DFT results

PBEsol gives SrIn2As2 (#194) (uniaxial strain ∥ [11-20]: -1.2%) (remark: without LO-TO splitting) an ω_max(Γ) of 206 cm⁻¹. PET-OMat-S+D3(BJ) (machine-learned potential) predicts that ordered Hf0.25Zr0.75Se2 (#164) (+1.6% biaxial (0001) strain at constant perpendicular cell length) (remark: without LO-TO splitting) has an ω_max(Γ) of 246 cm⁻¹.